Calculations on AlGa7B16 [P6/mmm] with HSE06 (remark: doubtful: it includes the strain energy of another functional's geometry) yield an energy relative to the composition-weighted average of AlB2 and GaB2 in their P6/mmm forms of 5.493 meV/atom.